Computed values

Mo2Cu in I4/mmm (on the lattice of Mo2Al) was studied in r2SCAN, where its mean NN distance equals 2.681 Å and its Cu-site bond length averaged over the 14 nearest neighbours equals 2.914 Å.
Ce3CrN in Pm-3m (on the lattice of Ce3AlN) was studied in PBEsol, where its mean NN distance equals 2.593 Å and its Cr-site bond length averaged over the 12 nearest neighbours equals 3.386 Å.
ordered AlP₀.₈₇₅As₀.₁₂₅ in P3m1 (constrained to the Ga₈P₇As lattice) was studied in r2SCAN, where its mean NN distance equals 2.367 Å and its Al-site bond length averaged over the 4 nearest neighbours equals 2.372 Å.
Within r2SCAN, Ti₃C₂ in R3̄c (constrained to the Mo₃C₂ lattice) is found to have a mean NN distance of 2.107 Å and a Ti-site bond length averaged over the 4 nearest neighbours of 2.127 Å.
ZnBeSeTe in Pmm2 (+3.6% [001] uniaxial strain, lateral dimensions fixed) was studied in r2SCAN, where its mean NN distance equals 2.415 Å, its minimum distance from Te to its nearest neighbors equals 2.471 Å and its d_max from Te to its first coordination shell equals 2.626 Å.
ordered Ta₅Mo₀.₅W₀.₅ in C2/m ((001) plane strained biaxially by +1.5%, remaining dimensions unchanged) was studied in r2SCAN, where its mean NN distance equals 2.813 Å, its minimum distance from Mo to its nearest neighbors equals 2.793 Å and its d_max from Mo to its first coordination shell equals 2.898 Å.
Sn₂Hf in Cmcm ((001) plane strained biaxially by -2.25%, remaining dimensions unchanged) was studied in r2SCAN, where its mean NN distance equals 2.936 Å, its minimum distance from Sn to its nearest neighbors equals 2.913 Å and its d_max from Sn to its first coordination shell equals 3.519 Å.
Within r2SCAN, Al₇InN₅AsP₂ in Pm (+2% [010] uniaxial strain, lateral dimensions fixed) is found to have a mean NN distance of 2.028 Å, a minimum distance from P to its nearest neighbors of 2.244 Å and a d_max from P to its first coordination shell of 2.416 Å.
Within r2SCAN, AgYO in P4/nmm (constrained to the LaAgO lattice) is found to have a mean NN distance of 2.497 Å and an Y-site bond length averaged over the 4 nearest neighbours of 2.279 Å.
Ni3Si in Pm-3m (+4.5% shear strain between [110] and [001]) was studied in r2SCAN, where its mean NN distance equals 2.411 Å, its minimum distance from Si to its nearest neighbors equals 2.411 Å and its d_max from Si to its first coordination shell equals 2.489 Å.
Within r2SCAN, Ag₂InAu in P4mm (constrained to the AuInSn₂ lattice) is found to have a mean NN distance of 2.929 Å and a mean distance between the Ag site and its first-shell neighbors of 3.230 Å.
TiAg₄S₄ in I4̄2m (constrained to the Ag₄TiSe₄ lattice) was studied in PBEsol, where its mean NN distance equals 2.434 Å and its S-site bond length averaged over the 5 nearest neighbours equals 2.553 Å.